* RbBeI3 (space group C2/m), Se substituting for I (3-fold site), 1 in 18: r2SCAN cell spin magnetic moment 1 μB, highest spin moment of any atom 0.414 μB